Calculated properties

Within hybrid DFT (HSE06), HfZrAsP (space group P-3m1) is found to have a mean density of states in a window of roughly ±0.4 eV centred on E_F of 0.219 states/eV per atom. Within DFT-PBEsol, Al27Cu2Ni16 (space group R3m) (far pair) is found to have a mean density of states in a window of roughly ±0.4 eV centred on E_F of 0.257 states/eV per atom and a pair interaction energy (negative = attractive) of -0.004 eV. EuCuSb (space group P6_3/mmc) was studied in hybrid DFT (HSE06), where its mean density of states in a window of roughly ±0.4 eV centred on E_F equals 0.066 states/eV per atom, its near-E_F spin polarization equals 75.73 % and its maximum atom-resolved spin moment equals 6.971 μ_B. Cr replacing W (Cr_W) in D019 WIr3 (space group P6_3/mmc) (substitution level 1/6) was studied in DFT-PBEsol, where its mean density of states in a window of roughly ±0.4 eV centred on E_F equals 0.614 states/eV per atom, its near-E_F spin polarization equals 13.58 %, its total magnetic moment per cell equals 1.161 μ_B and its maximum atom-resolved spin moment equals 1.254 μ_B. Within r²SCAN+rVV10, TiFePt2 (space group P4/mmm) (remark: doubtful) is found to have a mean density of states in a window of roughly ±0.4 eV centred on E_F of 0.438 states/eV per atom, a near-E_F spin polarization of -59.01 % and a maximum atom-resolved spin moment of 2.825 μ_B. Neutral antisite K on the Cs sublattice (K_Cs) in Cs2KCdF6 (space group C2/m) (30 atoms/cell) was studied in DFT-PBEsol, where its mean density of states in a window of roughly ±0.4 eV centred on E_F equals 0.601 states/eV per atom. Within DFT-PBEsol, Ta replacing Hf (Ta_Hf) (next to 6 C) in HfZrCN (space group P3m1) (substitution level 1/8) is found to have a mean density of states in a window of roughly ±0.4 eV centred on E_F of 0.264 states/eV per atom. Within DFT (r2SCAN), a neutral missing Mn atom (v_Mn) in MnCoP6 (space group C2/m) (32 atoms/cell) is found to have a mean density of states in a window of roughly ±0.4 eV centred on E_F of 0.310 states/eV per atom, a near-E_F spin polarization of -36.28 %, a total magnetic moment per cell of 7.427 μ_B and a maximum atom-resolved spin moment of 2.804 μ_B.